Calculated properties

According to DFT (LDA), a (010)-oriented surface of Al₂GaAs₃ [Imm2, orthorhombic] (18.3 Å film) (remark: doubtful: it includes the strain energy of another functional's geometry) has a surface energy of 0.93 J m⁻².
According to SevenNet-0 (machine-learned potential), a (110)-oriented surface of Ga₂PtFe [P4/mmm, tetragonal] (10.5 Å film) has a surface energy of 0.86 J m⁻².
At the PET-MAD-S 1.6 (machine-learned potential) level, a (100)-oriented surface of NiPtGe₂ [Pmn2₁, orthorhombic] (3.6 Å film) shows a surface energy of 0.98 J m⁻².
According to DFT (PBE), the (001) surface of Ta [Im-3m] (21.3 Å film) (remark: doubtful: it includes the strain energy of another functional's geometry) has a surface energy of 2.48 J m⁻². In experiments on Ta (bcc, Im-3m), the mean surface energy is 2.8 J/m².
At the DFT (PBEsol) level, a (110)-oriented surface of Li₃Sb (trilithium antimonide) [Fm3̄m, cubic] (9.3 Å film) (remark: doubtful: it includes the strain energy of another functional's geometry) shows a surface energy of 0.59 J m⁻².
According to DFT (PBEsol), a (001)-oriented surface of Mo₅Ti₂ [C2/m, monoclinic] (13.9 Å film) has a surface energy of 3.38 J m⁻².
According to PET-OMat-S (machine-learned potential), a (111)-oriented surface of L12 NiFe₃ (8.0 Å film) has a surface energy of 2.24 J m⁻².
At the DFT (LDA) level, a (112̄0)-oriented surface of ZnSiN₂ (zinc silicon nitride) [R3̄m, rhombohedral] (7.1 Å film) (remark: doubtful: it includes the strain energy of another functional's geometry) shows a surface energy of 2.90 J m⁻².
According to DFT (PBE), a (110)-oriented surface of RhIr [Pmmm, orthorhombic] (6.7 Å film) has a surface energy of 2.18 J m⁻².
According to DFT (PBEsol), a (101)-oriented surface of Pb₂Rh [I4/mcm, tetragonal] (4.5 Å film) (remark: doubtful: it includes the strain energy of another functional's geometry) has a surface energy of 0.80 J m⁻².
At the PET-MAD-S 1.6 (machine-learned potential) level, a (112̄0)-oriented surface of ZnGePAs [R3m, rhombohedral] (3.9 Å film) shows a surface energy of 0.61 J m⁻².
At the PET-OMat-S (machine-learned potential) level, the (0001) surface of TaCo3 [R-3m] (10.3 Å film) shows a surface energy of 2.38 J m⁻².